First-principles data

WMoPt4 (P4/mmm), under uniaxial strain of +0.8% in the [001] direction | EAM (force field) | lowest q = 0 optical phonon frequency ν_opt (minus sign if imaginary) 46.36 1/cm
Cu4Hg2SiGeS8 (Pm), under uniaxial strain of +0.5% in the [100] direction | DFT-HSE06 | atomic volume 19.9 Å^3/atom
PbCd2S3 (Imm2) | mBJ | me* 0.89 m_e
hexagonal diamond Si (P63/mmc) | DFT (LDA) | calculated min. direct gap 0.978 eV; vs lab value: Si (Fd-3m): smallest direct gap = 3.4 eV (300 K)
Pd2Cu (P63/mmc) | PET-OMAD-S (machine-learned potential) | atomic volume 13.6 Å^3/atom
Ti4TaV3C4 (R3m) | DFT-PBEsol (remark: doubtful: the cell is unstable against strain in DFT) | stiffness matrix element C11 259.6 GPa | stiffness matrix element C12 161.9 GPa | stiffness matrix element C13 119.1 GPa | stiffness matrix element C33 338.4 GPa | stiffness matrix element C44 41.09 GPa
Ni2AuAg (Fm-3m) | DFT (LDA) | calculated bandgap 0.00 eV
Ca3ZnO4 (Pm-3m) | DFT-r2SCAN (remark: doubtful: it includes the strain energy of another functional's geometry) | CaO–ZnO mixing energy (Fm-3m endmembers as reference) 77.34 meV atom⁻¹
MgO (magnesium oxide) (P42/mnm) | PBEsol on HSE06 bands+SOC | 300 K electron mobility averaged over x, y and z 291.2 cm² V⁻¹ s⁻¹ | mobility of electrons within the basal plane at room temperature 283.1 cm² V⁻¹ s⁻¹ | electron mobility μe in the c direction at room temperature 307.4 cm² V⁻¹ s⁻¹; vs lab value: MgO (rocksalt, Fm-3m): electron mobility = 10 cm²/(V s) (300 K, Hall mobility)
Li6SbAs (P4/nmm), 2 + 2 superlattice | PET-OMAD-S (machine-learned potential) | bulk modulus B 35 GPa
Sc3Sn (P63/mmc) | DFT-PBEsol | lowest q = 0 optical phonon frequency ν_opt (minus sign if imaginary) 104.2 1/cm
SrBi2HfO6 (R3), at 6 GPa | HSE12 | calculated min. direct gap 4.613 eV
NbSnS2Se2 (P-6m2), P = 1.5 GPa | DFT (LDA) (remark: without LO-TO splitting) | highest-frequency Γ mode without LO–TO splitting 370 1/cm
Y2PtP (Amm2) | DFT (LDA) | DOS within ~0.2 eV of EF 0.516 states/eV per atom | Fermi-surface average of vF 3.835 10⁵ m/s
KBaSb (F-43m) | r2SCAN+D4 | orientationally averaged electronic relative permittivity εr,∞ 5.529 | n_avg (long-wavelength limit, mean over directions) 2.351 | birefringence n∥ − n⊥ relative to the optic axis 0.000
K3InBr4 (I4/mmm), (001) in-plane biaxial strain of +2.4% | GW (G₀W₀@PBEsol) | calculated bandgap 4.02 eV
CuGeAs2 (I-42d) | optPBE-vdW | atomic volume 22.5 Å^3/atom
AgAuAl2O4 (P-3m1), 2/2 superlattice | PET-OMat-S (machine-learned potential) | bulk modulus B 162 GPa
Zr3TiPd2 (Amm2) | DFT-r2SCAN | DOS within ~0.4 eV of EF 0.704 states/eV per atom | highest zone-center phonon frequency of the computed cell 245.2 1/cm | Zr2Pd–Ti2Pd mixing energy (I4/mmm endmembers as reference) 27.32 meV atom⁻¹
LaIrZn (P-6m2) | DFT-r2SCAN | lattice constant a 4.333 Å | c lattice constant 4.057 Å | calculated density 9.985 g/cm³ | mean nearest-neighbour (NN) spacing 2.741 Å
SrAgAuGe2 (I-4m2) | PET-OMat-S (machine-learned potential) | atomic volume 22.1 Å^3/atom
SnPb3F4Br4 (Cm) | SOGGA | hole effective mass (harmonic mean over directions) 0.450 m_e
Hf2Ti3Rh (R-3m) | DFT-PBEsol | formation enthalpy -0.36 eV per atom
α-Sn (Fd-3m), +2.4% biaxial strain in the (001) plane | r2SCAN+rVV10 | DOS within ~0.2 eV of EF 0.044 states/eV per atom | strain energy per atom 7.850 meV atom⁻¹ | average in-plane stress (tensile positive) 1.504 GPa